First-principles data

Q: What does PBEsol give for LuCuNI (space group P3m1)?
A: The hole effective mass (harmonic mean over directions) is 0.506 m0.

Q: What does r²SCAN give for Cd3In (space group Pm-3m)?
A: The wavenumber of the lowest-lying optical phonon at the Brillouin zone centre (negative if imaginary) is 56.73 cm-1.